Computed values

Crystal; Symmetry; System; Method; Remark; Result; experiment
GaAlSiS4; I-4, No. 82; -; HSE06; -; computed band gap 2.99 eV; -
Hf3TaCd2B6; P3m1, No. 156; -; r²SCAN; -; "mean surface energy of the equilibrium shape 1.51 J/m²; share of the equilibrium shape on its main form of face 51 %; flatness of the equilibrium shape 2.34; elongation of the equilibrium shape 1; sphericity of the equilibrium shape 0.82; formation energy of a 5 nm particle -0.561 eV per atom"; -
Ca2ZnAs2; Cmc21, No. 36; -; r2SCAN+rVV10; -; "density 4.19 g/cm³; energy above competing phases -66 meV/atom; cohesive energy 3.61 eV/atom"; -
K7Ga9S16; P1, No. 1; -; r2SCAN+rVV10; -; volume 24.3 Å³/atom; -
CaCdO2; I41/amd; La on Ca's site; a hydrogen-like model (on r2SCAN's band mass); a hydrogen-like estimate; "defect's deepest level by HSE06, from the nearer band edge 0.02 eV; La's donor level below the conduction-band bottom, by HSE06 0.02 eV"; -
Bi3GeVMoO12; Fdd2, No. 43; -; r²SCAN; -; "density 6.44 g/cm³; cohesive energy 4.91 eV/atom"; -
Ba4Ni21Ga11; Pmm2; (010) surface; r²SCAN; -; surface energy 0.84 J/m2; -
Ba7SrBi4Rh3IrO20; P1, No. 1; -; r2SCAN+rVV10; -; energy above competing phases 58 meV/atom; -
corundum-type gallium(III) oxide; -; -; r²SCAN; -; net moment 0.00 μB/atom; -
TaMoN2; Pnma; -; r²SCAN; -; energy of formation -0.91 eV/atom; -
MoGaGe; Fdd2, No. 43; -; r²SCAN; -; bulk modulus 173 GPa; -
Mg5Rh4Hg2; I4/mmm; -; r²SCAN; -; energy of formation -0.40 eV/atom; -
GaReO5; Pnma, No. 62; -; r²SCAN; -; net moment 0.00 μB/atom; -
BaSi2O5; C2/c; -; r²SCAN; -; "density 3.72 g/cm³; energy above competing phases -3 meV/atom; cohesive energy 6.37 eV/atom"; BaSi2O5 (Pnma): density 3.73 g/cm³
Nb2Ge; I4/mcm; -; r²SCAN; -; energy of the cheapest swap of two unlike atoms 3.46 eV; -
AgFeMo2O8; C2/c, No. 15; -; r2SCAN+U; -; "density 4.51 g/cm³; energy above competing phases 8 meV/atom"; -